Calculated properties

Task: estimate the rigid-ion Morse (force field) result for MgZnO2 (space group P3m1).
Answer: energy relative to the Pm structure 0.19 meV/atom

Task: estimate the DFT (PBEsol) result for Na2TaNbO6 (space group P4/mmm).
Answer: energy relative to the Pm structure 3.35 meV/atom

Task: estimate the r²SCAN+rVV10 result for Cd4SeTe3 (space group Pmm2) (remark: doubtful: it includes the strain energy of another functional's geometry).
Answer: energy relative to the Pm structure -4.83 meV/atom

Q: What does r2SCAN meta-GGA give for wurtzite SiGe (remark: doubtful: it includes the strain energy of another functional's geometry)?
A: The energy relative to the Pm structure is 20.03 meV/atom.

Task: estimate the DFT (PBEsol) result for In3GaN4 (space group P63mc) (remark: doubtful: it includes the strain energy of another functional's geometry).
Answer: energy relative to the Pm structure -16.88 meV/atom